Relaxed structures from a DFT study of the reaction N-H* + YCp3 → N-Y(C5H5)2* + CpH (first ligand exchange) on β-Si3N4(0001) with 6.0 NH2 and 6.0 NH per nm²

They can include metastable forms, forms that only their symmetry keeps from distorting, and reference structures, such as a clean host or a free molecule. Many lattices were held, and may come from another functional. Learned potentials proposed many of the starting structures, and made any amorphous part.

A slab (15 C, 60 H, 69 N, 45 Si and 1 Y atoms), relaxed in r2SCAN+rVV10 with the first 60 atoms held:
190
Lattice="13.1581 0 0 -6.5791 11.3953 0 0 0 27.5" pbc="T T F"
H 10.907 0.976 6
H 6.859 1.361 6
H 1.971 1.461 6
H 4.328 4.775 6
H 0.28 5.159 6
H 8.55 5.26 6
H -2.251 8.573 6
H 6.859 8.958 6
H 1.971 9.058 6
H 4.546 1.866 6.36
H -0.657 2.727 6.36
H 9.269 3.005 6.359
H -2.033 5.664 6.36
H 5.922 6.525 6.36
H 2.689 6.803 6.359
H 4.546 9.463 6.36
H -0.657 10.323 6.36
H -3.89 10.602 6.359
N 8.772 0 7.197
Si 10.487 0.212 7.197
Si 7.731 1.379 7.197
Si 1.52 2.207 7.197
N -0.203 2.392 7.197
N 4.609 2.426 7.197
N 8.752 2.779 7.197
N 2.193 3.798 7.197
Si 3.908 4.011 7.197
Si 1.152 5.177 7.197
Si 8.099 6.006 7.197
N -1.97 6.225 7.197
N 6.376 6.191 7.197
N 2.173 6.577 7.197
N -4.386 7.597 7.197
Si -2.672 7.809 7.197
Si 7.731 8.975 7.197
Si 1.52 9.804 7.197
N -0.203 9.989 7.197
N 4.609 10.023 7.197
N -4.406 10.375 7.197
N 4.386 0 8.649
N 10.985 1.02 8.649
N 1.97 1.372 8.649
N 6.783 1.406 8.649
Si 5.059 1.591 8.649
Si -1.152 2.42 8.649
Si 9.251 3.586 8.649
N -2.193 3.799 8.649
N 4.406 4.818 8.649
N 0.203 5.205 8.649
N 8.549 5.171 8.649
Si -1.52 5.389 8.649
Si 5.427 6.218 8.649
Si 2.672 7.384 8.649
N 4.386 7.597 8.649
N -2.173 8.617 8.649
N 1.97 8.969 8.649
N 6.782 9.003 8.649
Si 5.059 9.188 8.649
Si -1.152 10.017 8.649
Si -3.908 11.183 8.649
Si 10.488 0.204 10.101
Si 7.739 1.39 10.099
Si 1.505 2.207 10.099
N -0.219 2.387 10.091
N 4.616 2.413 10.09
N 8.761 2.791 10.092
N 2.19 3.799 10.128
Si 3.91 3.997 10.097
Si 1.158 5.191 10.098
Si 8.087 6.006 10.101
N -1.964 6.213 10.092
N 6.361 6.191 10.095
N 2.178 6.596 10.1
N -4.383 7.596 10.13
Si -2.663 7.799 10.102
Si 7.739 8.983 10.1
Si 1.508 9.801 10.11
N -0.217 9.983 10.101
N 4.609 10.007 10.1
N -4.396 10.384 10.091
N 2.19 11.392 10.13
N 10.969 1.014 11.549
N 1.961 1.371 11.545
N 6.796 1.425 11.549
Si 5.077 1.584 11.548
N 4.404 4.802 11.55
N 0.21 5.221 11.542
Si -3.902 11.196 11.547
Si -1.165 2.404 11.55
Si 9.251 3.6 11.552
N -2.189 3.8 11.645
N 8.528 5.169 11.553
Si -1.508 5.388 11.553
Si 5.412 6.203 11.551
Si 2.656 7.397 11.57
N -2.162 8.599 11.559
N 1.952 8.978 11.581
N 6.794 9 11.554
Si 5.073 9.177 11.554
Si -1.151 10 11.569
N -2.182 11.39 11.649
N 4.379 7.589 11.657
N -0.155 2.397 12.926
N 4.536 2.447 12.917
N 8.766 2.728 12.935
N 6.418 6.208 12.935
N -2.024 6.253 12.939
N 4.575 10.063 12.927
N -4.401 10.327 12.926
Si 10.487 0.237 13.026
Si 7.721 1.379 13.016
Si 1.538 2.196 13.008
Si 3.887 4.019 13.004
Si 1.122 5.134 13.008
Si 8.114 5.997 13.017
N 2.154 6.511 12.958
Si -2.689 7.826 13.019
Si 7.743 8.96 13.006
N -0.154 10.012 12.973
Si 1.542 9.828 13.052
N 8.78 0.017 13.182
N 2.187 3.79 13.166
N 8.765 7.585 13.163
H 4.1 1.813 13.59
H 9.523 2.687 13.617
H -0.469 3.115 13.586
H -2.475 5.616 13.599
H 2.934 6.404 13.612
H 6.035 6.824 13.647
H -3.644 10.264 13.611
H -0.483 10.728 13.627
H 4.902 9.612 13.775
N 10.969 1.1 14.427
N 2.113 1.38 14.416
N 6.664 1.352 14.367
H 5.953 2.074 14.354
N 4.326 4.918 14.416
N 0.068 4.962 14.352
N 8.674 5.175 14.424
H 1.743 7.986 14.387
N -2.29 8.756 14.416
N 6.773 8.99 14.438
H 11.931 1.393 14.52
H -0.654 5.651 14.492
H 3.028 8.941 14.516
H -1.323 9.023 14.544
N 2.007 8.966 14.534
H 1.843 0.418 14.56
H 8.372 4.223 14.577
H 5.312 5.072 14.582
H 6.54 9.903 14.806
H 0.492 4.707 15.232
H 7.082 8.408 15.206
H 10.522 0.903 15.31
H 7.084 1.278 15.283
H 2.063 1.916 15.273
H 3.871 4.593 15.261
H 8.671 5.712 15.281
H 4.514 7.583 15.336
H -2.69 8.408 15.279
H -0.261 7.399 15.478
H 8.687 0.292 15.657
H 4.965 10.085 16.292
H 1.709 5.824 16.419
C 4.45 7.903 16.369
C 0.046 7.312 16.51
H -0.334 10.942 16.479
C 8.403 0.1 16.683
C 4.707 9.208 16.872
C 1.072 6.47 17.009
C 0.537 11.065 17.111
Y 2.068 8.92 17.258
H 3.896 6.02 17.404
C 4.145 7.07 17.458
H -1.29 8.759 17.536
C -0.501 8.022 17.593
C 9.247 0.139 17.804
H 10.291 0.419 17.804
C 4.56 9.163 18.273
C 1.154 6.667 18.402
C 0.607 10.832 18.497
C 4.187 7.85 18.635
C 0.196 7.641 18.763
C 1.929 11.088 18.924
H 4.701 9.986 18.958
H 1.833 6.167 19.078
H -0.206 10.499 19.127
H 4.014 7.496 19.643
H 0.005 7.998 19.766
H 2.295 11.008 19.939

A slab (15 C, 60 H, 69 N, 45 Si and 1 Y atoms), relaxed in r2SCAN+rVV10 with the first 60 atoms held:
190
Lattice="13.1581 0 0 -6.5791 11.3953 0 0 0 27.5" pbc="T T F"
H 10.907 0.976 6
H 6.859 1.361 6
H 1.971 1.461 6
H 4.328 4.775 6
H 0.28 5.159 6
H 8.55 5.26 6
H -2.251 8.573 6
H 6.859 8.958 6
H 1.971 9.058 6
H 4.546 1.866 6.36
H -0.657 2.727 6.36
H 9.269 3.005 6.359
H -2.033 5.664 6.36
H 5.922 6.525 6.36
H 2.689 6.803 6.359
H 4.546 9.463 6.36
H -0.657 10.323 6.36
H -3.89 10.602 6.359
N 8.772 0 7.197
Si 10.487 0.212 7.197
Si 7.731 1.379 7.197
Si 1.52 2.207 7.197
N -0.203 2.392 7.197
N 4.609 2.426 7.197
N 8.752 2.779 7.197
N 2.193 3.798 7.197
Si 3.908 4.011 7.197
Si 1.152 5.177 7.197
Si 8.099 6.006 7.197
N -1.97 6.225 7.197
N 6.376 6.191 7.197
N 2.173 6.577 7.197
N -4.386 7.597 7.197
Si -2.672 7.809 7.197
Si 7.731 8.975 7.197
Si 1.52 9.804 7.197
N -0.203 9.989 7.197
N 4.609 10.023 7.197
N -4.406 10.375 7.197
N 4.386 0 8.649
N 10.985 1.02 8.649
N 1.97 1.372 8.649
N 6.783 1.406 8.649
Si 5.059 1.591 8.649
Si -1.152 2.42 8.649
Si 9.251 3.586 8.649
N -2.193 3.799 8.649
N 4.406 4.818 8.649
N 0.203 5.205 8.649
N 8.549 5.171 8.649
Si -1.52 5.389 8.649
Si 5.427 6.218 8.649
Si 2.672 7.384 8.649
N 4.386 7.597 8.649
N -2.173 8.617 8.649
N 1.97 8.969 8.649
N 6.782 9.003 8.649
Si 5.059 9.188 8.649
Si -1.152 10.017 8.649
Si -3.908 11.183 8.649
Si 10.491 0.198 10.102
Si 7.74 1.387 10.1
Si 1.505 2.208 10.098
N -0.219 2.388 10.09
N 4.615 2.415 10.087
N 8.761 2.791 10.092
N 2.191 3.8 10.131
Si 3.911 3.998 10.097
Si 1.159 5.194 10.098
Si 8.085 6.006 10.102
N -1.967 6.211 10.091
N 6.358 6.193 10.096
N 2.179 6.597 10.101
N -4.387 7.598 10.137
Si -2.663 7.799 10.103
Si 7.736 8.987 10.1
Si 1.509 9.797 10.125
N -0.216 9.984 10.095
N 4.613 10.005 10.095
N -4.398 10.384 10.089
N 2.193 11.392 10.137
N 1.954 1.367 11.545
N 6.794 1.432 11.549
Si 5.076 1.581 11.539
Si -1.164 2.401 11.55
N 0.21 5.221 11.543
Si -1.509 5.381 11.547
Si -3.899 11.196 11.541
N 10.996 0.992 11.557
Si 9.248 3.599 11.554
N -2.191 3.794 11.638
N 4.411 4.8 11.553
N 8.524 5.171 11.558
Si 5.409 6.209 11.553
Si 2.648 7.406 11.574
N -2.157 8.596 11.559
N 1.938 8.978 11.602
N 6.788 9.022 11.556
Si 5.063 9.18 11.558
Si -1.149 10.004 11.562
N -2.185 11.391 11.629
N 4.374 7.592 11.659
N -0.155 2.411 12.924
N 4.521 2.433 12.909
N 8.774 2.719 12.935
N -2.039 6.237 12.93
N 6.416 6.231 12.939
N 4.535 10.032 12.945
N -4.375 10.318 12.923
Si 10.468 0.224 13.022
Si 7.721 1.37 13.014
Si 1.534 2.193 13.006
Si 3.882 4.011 12.997
Si 1.128 5.134 13.006
Si 8.112 6.01 13.018
N 2.166 6.497 12.951
Si -2.678 7.821 13.016
Si 7.742 8.969 12.999
N -0.162 10.04 12.954
Si 1.532 9.8 13.12
N 8.769 0.013 13.198
N 2.186 3.784 13.172
N -4.385 7.598 13.179
H 4.076 1.798 13.575
H 9.54 2.659 13.607
H -0.465 3.132 13.584
H -2.507 5.604 13.582
H 2.93 6.435 13.624
H 6.083 6.928 13.605
H 4.077 9.4 13.606
H -3.611 10.259 13.598
H -0.516 10.718 13.631
H 5.935 2.099 14.295
N 0.063 4.979 14.347
N 10.978 1.122 14.407
N 2.098 1.363 14.415
N 6.656 1.389 14.37
H 11.957 1.38 14.436
N 4.358 4.875 14.427
N 8.669 5.175 14.422
H -0.68 5.659 14.42
H 1.781 8.004 14.4
N -2.228 8.715 14.427
N 6.747 8.972 14.415
H 6.052 9.713 14.415
H 1.802 0.403 14.535
H 8.391 4.211 14.546
H 5.353 5.068 14.482
H -1.247 8.944 14.532
N 1.976 8.996 14.574
H 0.476 4.782 15.246
H 10.656 0.782 15.301
H 7.101 1.44 15.275
H 2.005 1.891 15.273
H 4.045 4.398 15.268
H 8.631 5.697 15.288
H -2.624 8.364 15.29
H 7.295 9.004 15.269
H 8.768 0.651 15.699
H -0.312 7.074 15.856
H 6.003 7.273 15.852
H 2.12 5.92 16.007
H 4.409 6.663 16.09
H 4.601 9.414 16.239
C 5.196 7.24 16.601
C 8.566 0.288 16.695
C 0.336 7.061 16.72
H -0.22 11.345 16.659
C 1.614 6.455 16.801
Y 2.028 9.058 16.817
C 4.806 8.632 16.969
C 0.72 11.287 17.195
H 10.589 0.236 17.622
C 9.528 0.027 17.692
C 5.628 6.645 17.89
H 5.956 5.618 18.004
C 0.075 7.694 17.955
C 2.132 6.711 18.093
H -0.827 8.236 18.208
C 5.02 8.805 18.301
H 3.09 6.38 18.471
C 0.907 10.806 18.51
C 1.184 7.473 18.806
C 2.281 10.872 18.814
C 5.519 7.568 18.873
H 4.889 9.726 18.855
H 0.132 10.436 19.167
H 1.288 7.828 19.823
H 2.735 10.579 19.752
H 5.76 7.427 19.919

A slab (15 C, 60 H, 69 N, 45 Si and 1 Y atoms), relaxed in r2SCAN+rVV10 with the first 60 atoms held:
190
Lattice="13.1581 0 0 -6.5791 11.3953 0 0 0 27.5" pbc="T T F"
H 10.907 0.976 6
H 6.859 1.361 6
H 1.971 1.461 6
H 4.328 4.775 6
H 0.28 5.159 6
H 8.55 5.26 6
H -2.251 8.573 6
H 6.859 8.958 6
H 1.971 9.058 6
H 4.546 1.866 6.36
H -0.657 2.727 6.36
H 9.269 3.005 6.359
H -2.033 5.664 6.36
H 5.922 6.525 6.36
H 2.689 6.803 6.359
H 4.546 9.463 6.36
H -0.657 10.323 6.36
H -3.89 10.602 6.359
N 8.772 0 7.197
Si 10.487 0.212 7.197
Si 7.731 1.379 7.197
Si 1.52 2.207 7.197
N -0.203 2.392 7.197
N 4.609 2.426 7.197
N 8.752 2.779 7.197
N 2.193 3.798 7.197
Si 3.908 4.011 7.197
Si 1.152 5.177 7.197
Si 8.099 6.006 7.197
N -1.97 6.225 7.197
N 6.376 6.191 7.197
N 2.173 6.577 7.197
N -4.386 7.597 7.197
Si -2.672 7.809 7.197
Si 7.731 8.975 7.197
Si 1.52 9.804 7.197
N -0.203 9.989 7.197
N 4.609 10.023 7.197
N -4.406 10.375 7.197
N 4.386 0 8.649
N 10.985 1.02 8.649
N 1.97 1.372 8.649
N 6.783 1.406 8.649
Si 5.059 1.591 8.649
Si -1.152 2.42 8.649
Si 9.251 3.586 8.649
N -2.193 3.799 8.649
N 4.406 4.818 8.649
N 0.203 5.205 8.649
N 8.549 5.171 8.649
Si -1.52 5.389 8.649
Si 5.427 6.218 8.649
Si 2.672 7.384 8.649
N 4.386 7.597 8.649
N -2.173 8.617 8.649
N 1.97 8.969 8.649
N 6.782 9.003 8.649
Si 5.059 9.188 8.649
Si -1.152 10.017 8.649
Si -3.908 11.183 8.649
Si 10.49 0.205 10.099
Si 7.74 1.39 10.101
Si 1.506 2.209 10.099
N -0.218 2.394 10.089
N 4.616 2.409 10.091
N 8.76 2.792 10.093
N 2.191 3.801 10.13
Si 3.912 3.995 10.098
Si 1.157 5.193 10.103
Si 8.086 6.007 10.1
N -1.961 6.212 10.095
N 6.361 6.192 10.093
N 2.178 6.597 10.1
N -4.384 7.596 10.128
Si -2.663 7.797 10.098
Si 7.738 8.984 10.101
Si 1.509 9.802 10.11
N -0.216 9.983 10.099
N 4.608 10.008 10.098
N -4.401 10.387 10.092
N 2.192 11.393 10.13
N 10.977 1.019 11.542
N 1.962 1.376 11.547
Si 5.075 1.576 11.547
Si -1.163 2.414 11.549
N 4.413 4.795 11.548
Si 5.412 6.201 11.549
N 6.796 1.416 11.553
Si 9.249 3.603 11.554
N -2.191 3.807 11.649
N 0.216 5.231 11.559
N 8.528 5.173 11.552
Si -1.505 5.395 11.562
Si 2.664 7.402 11.565
N -2.166 8.599 11.55
N 1.955 8.98 11.581
N 6.79 9 11.552
Si 5.071 9.18 11.552
Si -1.155 9.998 11.564
Si -3.911 11.197 11.552
N -2.189 11.384 11.647
N 4.383 7.591 11.651
N -0.14 2.433 12.915
N 4.551 2.434 12.921
N 8.753 2.732 12.938
N 6.419 6.212 12.929
N -2.022 6.264 12.948
N 4.579 10.072 12.924
N -4.424 10.332 12.933
Si 10.492 0.248 13.021
Si 7.721 1.373 13.019
Si 1.55 2.211 13.01
Si 3.909 4.01 13.01
Si 1.145 5.151 13.02
Si 8.112 5.999 13.016
N 2.18 6.52 12.958
Si -2.704 7.834 13.008
Si 7.724 8.962 13.009
N -0.151 10.015 12.962
Si 1.544 9.828 13.051
N 8.786 0.017 13.182
N 2.205 3.801 13.175
N 8.753 7.59 13.161
H 4.122 1.805 13.602
H 9.515 2.687 13.616
H -0.467 3.128 13.59
H -2.471 5.628 13.611
H 2.971 6.409 13.598
H 6.033 6.821 13.646
H -3.657 10.253 13.608
H -0.481 10.726 13.621
H 4.848 9.597 13.778
N 10.993 1.148 14.383
N 6.692 1.308 14.404
N 2.114 1.386 14.416
H 11.959 1.432 14.447
N 4.384 4.895 14.4
N 0.126 5.038 14.405
N 8.677 5.183 14.424
H 1.722 7.988 14.394
N -2.32 8.812 14.367
H 5.995 2.039 14.465
H 5.368 5.069 14.546
H -0.604 5.723 14.535
N 1.98 8.969 14.545
N 6.746 8.964 14.456
H -1.351 9.081 14.461
H 1.844 0.424 14.558
H 8.38 4.231 14.587
H 3 8.943 14.562
H 6.497 9.882 14.808
H 7.158 8.432 15.214
H 10.552 1.032 15.282
H 7.158 1.18 15.293
H 2.093 1.919 15.275
H 3.927 4.667 15.272
H 0.572 4.789 15.276
H 8.686 5.724 15.279
H -2.678 8.488 15.257
H 4.409 7.49 15.368
H 8.799 0.232 15.607
H -0.436 7.497 15.571
H 2.418 5.878 16.202
C 4.067 7.376 16.389
H -0.962 10.005 16.436
C -0.376 7.845 16.592
H 4.552 10.819 16.641
C 8.991 0.061 16.657
C 3.042 6.497 16.834
C -0.649 9.166 17.045
C 3.64 10.994 17.196
Y 1.982 8.909 17.285
C 4.615 8.01 17.516
H 5.407 8.745 17.51
H 7.023 0.453 17.614
C 8.057 0.151 17.706
H 0.264 6.024 17.681
C -0.006 7.071 17.702
C 2.973 6.594 18.238
C -0.438 9.19 18.437
C 3.453 10.789 18.577
C 3.924 7.55 18.66
C -0.009 7.906 18.843
H 2.308 6.044 18.888
C 2.114 11.113 18.89
H -0.567 10.046 19.084
H 4.201 10.444 19.277
H 4.121 7.838 19.684
H 0.221 7.605 19.857
H 1.668 11.07 19.875

A slab (15 C, 60 H, 69 N, 45 Si and 1 Y atoms), relaxed in r2SCAN+rVV10 with the first 60 atoms held:
190
Lattice="13.1581 0 0 -6.5791 11.3953 0 0 0 27.5" pbc="T T F"
H 10.907 0.976 6
H 6.859 1.361 6
H 1.971 1.461 6
H 4.328 4.775 6
H 0.28 5.159 6
H 8.55 5.26 6
H -2.251 8.573 6
H 6.859 8.958 6
H 1.971 9.058 6
H 4.546 1.866 6.36
H -0.657 2.727 6.36
H 9.269 3.005 6.359
H -2.033 5.664 6.36
H 5.922 6.525 6.36
H 2.689 6.803 6.359
H 4.546 9.463 6.36
H -0.657 10.323 6.36
H -3.89 10.602 6.359
N 8.772 0 7.197
Si 10.487 0.212 7.197
Si 7.731 1.379 7.197
Si 1.52 2.207 7.197
N -0.203 2.392 7.197
N 4.609 2.426 7.197
N 8.752 2.779 7.197
N 2.193 3.798 7.197
Si 3.908 4.011 7.197
Si 1.152 5.177 7.197
Si 8.099 6.006 7.197
N -1.97 6.225 7.197
N 6.376 6.191 7.197
N 2.173 6.577 7.197
N -4.386 7.597 7.197
Si -2.672 7.809 7.197
Si 7.731 8.975 7.197
Si 1.52 9.804 7.197
N -0.203 9.989 7.197
N 4.609 10.023 7.197
N -4.406 10.375 7.197
N 4.386 0 8.649
N 10.985 1.02 8.649
N 1.97 1.372 8.649
N 6.783 1.406 8.649
Si 5.059 1.591 8.649
Si -1.152 2.42 8.649
Si 9.251 3.586 8.649
N -2.193 3.799 8.649
N 4.406 4.818 8.649
N 0.203 5.205 8.649
N 8.549 5.171 8.649
Si -1.52 5.389 8.649
Si 5.427 6.218 8.649
Si 2.672 7.384 8.649
N 4.386 7.597 8.649
N -2.173 8.617 8.649
N 1.97 8.969 8.649
N 6.782 9.003 8.649
Si 5.059 9.188 8.649
Si -1.152 10.017 8.649
Si -3.908 11.183 8.649
Si 10.489 0.205 10.098
Si 7.739 1.389 10.102
Si 1.508 2.209 10.1
N -0.217 2.391 10.089
N 4.62 2.41 10.096
N 8.758 2.792 10.093
N 2.193 3.801 10.128
Si 3.914 3.996 10.101
Si 1.159 5.192 10.099
Si 8.085 6.006 10.101
N -1.964 6.211 10.092
N 6.36 6.192 10.094
N 2.178 6.597 10.097
N -4.385 7.596 10.128
Si -2.664 7.796 10.098
Si 7.739 8.985 10.101
Si 1.508 9.803 10.111
N -0.217 9.982 10.099
N 4.609 10.009 10.097
N -4.399 10.388 10.094
N 2.192 11.393 10.13
N 10.978 1.014 11.541
N 1.965 1.378 11.549
Si -1.163 2.411 11.547
N 0.213 5.226 11.549
N 6.8 1.412 11.558
Si 5.081 1.583 11.558
Si 9.244 3.6 11.556
N -2.194 3.8 11.644
N 4.41 4.799 11.551
N 8.526 5.172 11.554
Si -1.507 5.387 11.553
Si 5.412 6.204 11.55
Si 2.662 7.403 11.561
N -2.17 8.597 11.551
N 1.955 8.981 11.582
N 6.791 9.004 11.554
Si 5.072 9.183 11.551
Si -1.157 9.996 11.564
Si -3.907 11.199 11.553
N 4.382 7.595 11.652
N -2.186 11.389 11.653
N -0.138 2.436 12.911
N 4.574 2.452 12.937
N 8.748 2.731 12.941
N 6.417 6.213 12.932
N -2.028 6.253 12.932
N 2.174 6.518 12.946
N 4.582 10.074 12.926
N -4.416 10.33 12.934
Si 10.488 0.251 13.02
Si 7.725 1.366 13.026
Si 1.552 2.211 13.012
Si 3.908 4.021 13.019
Si 1.139 5.149 13.01
Si 8.11 6 13.017
Si -2.7 7.822 13.007
Si 7.725 8.963 13.01
N -0.154 10.006 12.959
Si 1.54 9.824 13.055
N 8.787 0.008 13.19
N 2.203 3.802 13.173
N 8.754 7.591 13.167
H 4.162 1.822 13.627
H 9.515 2.677 13.614
H -0.469 3.132 13.583
H -2.451 5.618 13.611
H 2.968 6.418 13.583
H 6.029 6.822 13.648
H -3.654 10.272 13.613
H -0.499 10.708 13.616
H 4.789 9.556 13.771
N 10.969 1.196 14.363
N 6.723 1.275 14.425
N 2.115 1.39 14.419
H 11.946 1.454 14.413
N 4.355 4.928 14.415
N 0.109 5.048 14.389
N 8.672 5.182 14.426
H 1.542 8.007 14.426
N -2.283 8.749 14.386
H -0.573 5.78 14.533
H -1.308 8.955 14.539
N 6.749 8.962 14.46
H 1.831 0.433 14.572
H 6.058 2.014 14.604
H 8.383 4.226 14.581
H 5.341 5.068 14.588
H 2.921 8.798 14.605
N 1.911 8.951 14.564
H 6.479 9.881 14.795
H 7.207 8.475 15.223
H 7.174 0.952 15.271
H 10.603 0.964 15.274
H 2.096 1.928 15.275
H 3.862 4.703 15.27
H 0.554 4.773 15.255
H 8.677 5.72 15.282
H -2.756 8.535 15.252
H 2.105 6.232 15.508
H 4.4 10.266 15.695
H -0.727 10.422 15.77
H 9.038 0.618 16.423
C 2.283 6.429 16.552
H 4.427 7.033 16.568
H -1.127 7.87 16.612
C 4.021 10.421 16.694
C -0.57 10.034 16.766
C 3.51 6.856 17.116
C 3.011 11.351 17.078
C -0.796 8.705 17.214
Y 1.857 8.981 17.368
H 0.306 5.997 17.477
C 1.339 6.295 17.588
H 6.69 0.452 17.842
C 4.471 9.766 17.849
H 5.229 8.997 17.883
C -0.139 10.796 17.863
C 3.316 6.989 18.506
C 2.85 11.25 18.472
C -0.508 8.662 18.593
C 1.974 6.661 18.797
C 3.724 10.247 18.947
C -0.074 9.946 18.993
H 8.745 0.43 19.078
H 4.06 7.287 19.231
H -0.595 7.797 19.233
H 1.527 6.649 19.783
H 3.836 9.941 19.979
H 0.21 10.237 19.996

A slab (15 C, 60 H, 69 N, 45 Si and 1 Y atoms), relaxed in r2SCAN+rVV10 with the first 60 atoms held:
190
Lattice="13.1581 0 0 -6.5791 11.3953 0 0 0 27.5" pbc="T T F"
H 10.907 0.976 6
H 6.859 1.361 6
H 1.971 1.461 6
H 4.328 4.775 6
H 0.28 5.159 6
H 8.55 5.26 6
H -2.251 8.573 6
H 6.859 8.958 6
H 1.971 9.058 6
H 4.546 1.866 6.36
H -0.657 2.727 6.36
H 9.269 3.005 6.359
H -2.033 5.664 6.36
H 5.922 6.525 6.36
H 2.689 6.803 6.359
H 4.546 9.463 6.36
H -0.657 10.323 6.36
H -3.89 10.602 6.359
N 8.772 0 7.197
Si 10.487 0.212 7.197
Si 7.731 1.379 7.197
Si 1.52 2.207 7.197
N -0.203 2.392 7.197
N 4.609 2.426 7.197
N 8.752 2.779 7.197
N 2.193 3.798 7.197
Si 3.908 4.011 7.197
Si 1.152 5.177 7.197
Si 8.099 6.006 7.197
N -1.97 6.225 7.197
N 6.376 6.191 7.197
N 2.173 6.577 7.197
N -4.386 7.597 7.197
Si -2.672 7.809 7.197
Si 7.731 8.975 7.197
Si 1.52 9.804 7.197
N -0.203 9.989 7.197
N 4.609 10.023 7.197
N -4.406 10.375 7.197
N 4.386 0 8.649
N 10.985 1.02 8.649
N 1.97 1.372 8.649
N 6.783 1.406 8.649
Si 5.059 1.591 8.649
Si -1.152 2.42 8.649
Si 9.251 3.586 8.649
N -2.193 3.799 8.649
N 4.406 4.818 8.649
N 0.203 5.205 8.649
N 8.549 5.171 8.649
Si -1.52 5.389 8.649
Si 5.427 6.218 8.649
Si 2.672 7.384 8.649
N 4.386 7.597 8.649
N -2.173 8.617 8.649
N 1.97 8.969 8.649
N 6.782 9.003 8.649
Si 5.059 9.188 8.649
Si -1.152 10.017 8.649
Si -3.908 11.183 8.649
Si 10.49 0.205 10.099
Si 7.739 1.39 10.101
Si 1.506 2.209 10.099
N -0.218 2.394 10.09
N 4.615 2.41 10.091
N 8.76 2.792 10.093
N 2.191 3.801 10.13
Si 3.912 3.995 10.098
Si 1.157 5.193 10.103
Si 8.086 6.007 10.1
N -1.961 6.212 10.095
N 6.361 6.192 10.093
N 2.178 6.597 10.1
N -4.384 7.597 10.128
Si -2.663 7.797 10.099
Si 7.738 8.984 10.1
Si 1.509 9.803 10.109
N -0.216 9.983 10.099
N 4.608 10.008 10.098
N -4.401 10.387 10.092
N 2.192 11.394 10.13
N 10.978 1.017 11.542
N 1.961 1.376 11.547
Si 5.075 1.577 11.547
Si -1.163 2.414 11.549
N 4.413 4.795 11.549
Si 5.412 6.201 11.549
N 6.795 1.417 11.553
Si 9.248 3.603 11.554
N -2.191 3.806 11.649
N 0.216 5.23 11.558
N 8.528 5.173 11.552
Si -1.505 5.395 11.562
Si 2.663 7.401 11.565
N -2.166 8.599 11.551
N 1.954 8.98 11.58
N 6.79 9.002 11.552
Si 5.072 9.18 11.552
Si -1.155 9.999 11.564
Si -3.911 11.197 11.552
N -2.189 11.384 11.647
N 4.383 7.592 11.652
N -0.14 2.433 12.915
N 4.55 2.435 12.921
N 8.753 2.732 12.937
N 6.419 6.213 12.93
N -2.023 6.263 12.947
N 4.579 10.072 12.923
N -4.423 10.332 12.933
Si 10.491 0.249 13.02
Si 7.72 1.374 13.02
Si 1.55 2.21 13.01
Si 3.908 4.011 13.01
Si 1.145 5.151 13.02
Si 8.111 6 13.016
N 2.18 6.519 12.957
Si -2.703 7.834 13.009
Si 7.724 8.963 13.009
Si 1.543 9.828 13.05
N -0.151 10.017 12.963
N 8.785 0.017 13.182
N 2.204 3.801 13.174
N 8.753 7.591 13.162
H 4.12 1.806 13.601
H 9.516 2.686 13.615
H -0.468 3.126 13.591
H -2.472 5.628 13.611
H 2.969 6.409 13.599
H 6.037 6.829 13.644
H -3.656 10.253 13.608
H -0.48 10.728 13.622
H 4.819 9.586 13.779
N 10.989 1.15 14.381
N 6.692 1.31 14.405
N 2.114 1.387 14.417
H 11.956 1.43 14.448
N 4.382 4.898 14.4
N 0.125 5.04 14.404
N 8.677 5.183 14.424
H 1.71 7.987 14.393
N -2.317 8.81 14.368
H 5.992 2.039 14.461
H 5.365 5.079 14.541
H -0.607 5.723 14.531
N 1.976 8.966 14.543
N 6.743 8.958 14.454
H -1.348 9.078 14.463
H 1.843 0.425 14.56
H 8.379 4.231 14.582
H 2.996 8.928 14.56
H 6.473 9.873 14.798
H 7.168 8.443 15.216
H 10.546 1.035 15.279
H 7.161 1.194 15.294
H 2.088 1.922 15.274
H 3.929 4.667 15.273
H 0.572 4.799 15.278
H 8.677 5.722 15.279
H -2.677 8.487 15.258
H 4.41 7.479 15.376
H 8.796 0.224 15.593
H -0.432 7.483 15.578
H 2.437 5.869 16.253
C 4.076 7.38 16.401
H -0.978 9.983 16.446
C 8.982 0.061 16.645
C -0.372 7.829 16.599
H 4.55 10.844 16.654
C 3.062 6.502 16.87
C -0.655 9.147 17.053
C 3.63 11.009 17.198
Y 1.983 8.911 17.288
C 4.632 8.035 17.515
H 5.422 8.772 17.491
H 7.001 0.438 17.584
C 8.038 0.148 17.685
H 0.289 6.014 17.685
C 0.008 7.057 17.707
C 3.003 6.622 18.273
C -0.441 9.172 18.445
C 3.433 10.81 18.578
C 3.954 7.588 18.671
C 0 7.892 18.849
H 2.346 6.078 18.936
C 2.088 11.123 18.879
H -0.575 10.026 19.093
H 4.178 10.478 19.287
H 4.159 7.891 19.689
H 0.237 7.593 19.862
H 1.634 11.081 19.86
